First-principles data

Formula; Symmetry; Case; Method; Remark; Result
hydroxylated (111) surface of bixbyite-type In₂O₃ with a bridging OH coverage of 3.4 nm⁻²; -; "surface In atom (bonded to 5 O, and to N of the adsorbate; 1.6 Å below the adsorbate-free surface's top heavy atom) beside the adsorbed product of the step O-H* + SiH(NMe2)3 → O-SiH(NMe2)2* + HNMe2, adsorbed at a surface density of 0.56 × 10¹⁴ per cm²"; r2SCAN ΔSCF on r2SCAN+rVV10 geometries; "its lab check passed, but had no case like this; the product may have lower forms"; "binding energy offset of the indium 3d5/2 photoemission peak from the substrate's own peak 0.26 eV; In 3d5/2 BE shift from the substrate line (initial-state part only) 0.27 eV; final-state relaxation term in BE(In 3d5/2) − BE(substrate In 3d5/2) -0.01 eV"
InAl3P4; P-43m; interstitial Ti, an ordered alloy, in the growth that favours it most, with chemical potentials relative to the elements of -1.89 eV for Ti; r2SCAN with HSE06 band edges; "a lower state may be missing; an unsure finite-size correction; not checked against measurements"; "charge-state +4 formation energy (EF at the VB maximum) 0.31 eV; charge-state +3 formation energy (EF at the VB maximum) 0.59 eV"
monoclinic ZrO2; P21/c; Al on Zr's site next to Ca on Zr's site, charge -3, atom: Al with 6 O at 1.83 to 2.12 Å, part of the defect; r2SCAN ΔSCF; such values missed their lab check, which had only other elements; "ΔEB(Al 2p) relative to Al_Zr (q = -1) -0.59 eV; Al 2p initial-state CLS vs. Al_Zr (q = -1) -0.61 eV; final-state component of the Al 2p CLS (vs. Al_Zr with q = -1) 0.02 eV"
SiH2I2 adsorbed on Ni-terminated δ-Ni2Si(100) (axes b < a < c) precovered with 22.9 Ni per nm²; -; surface cell area 1.05 nm²; r2SCAN+rVV10//rev-vdW-DF2; "the same calculation in rev-vdW-DF2 missed its lab check on clean surfaces; may include the slab's own magnetism; it may split as it lands; an adsorbate has partly split; an adsorbed state may be short-lived; it binds differently on the clean surface"; adsorption energy relative to that on the clean surface (positive = destabilized) 1.21 eV
gaseous Ni(acac)I; -; acac: acetylacetonate; ωB97M-V//ωB97X-D3(BJ); -; spin multiplicity M of the ground electronic state 3
SiO₂ layer on the 4H-SiC(11̄00) surface; -; "O atom (bonded to 1 H at 1.04 Å and 2 Si at 1.74 to 1.79 Å; bonded to the added H; 0.4 Å into the amorphous SiO2 from the interface) at interstitial H (charge +1; 1.3 Å into the amorphous SiO2 from the interface) in a stack"; HSE06 ΔSCF; "atoms' shifts narrowly missed their lab check; one small model of the interface"; ΔBE(O 1s) vs. the interior mean of defect-free amorphous SiO₂ 2.23 eV
solute Ni atom at the [001] symmetric tilt CSL boundary Σ17(410) in fcc Cu; -; solute coverage of one atom per 0.79 nm²; RPBE; only its sign in r2SCAN was checked against measurements; Rice-Wang change in work of separation per solute atom, solute at its most stable site on either fracture surface (negative if embrittling) -0.01 eV
Si(100)-(2×1), with one H on each dimer atom; -; "reaction Si-H* + Ni(iPr-amd)2 → Si-Ni(iPr-amd)* + HiPr-amd (ligand exchange on a hydrogen-ended surface; iPr-amd = N,N'-diisopropylacetamidinato), 1.18 nm² cell"; HSE06-D3(BJ)//r2SCAN+rVV10; "not checked against measurements; a lower path may exist; a spin crossing wasn't calculated; crowded by its periodic images"; "Ea (relative to the adsorbed state) 0.74 eV; ΔETS with reactants at infinite separation as reference -0.32 eV; reverse activation barrier measured from the adsorbed final state 1.05 eV"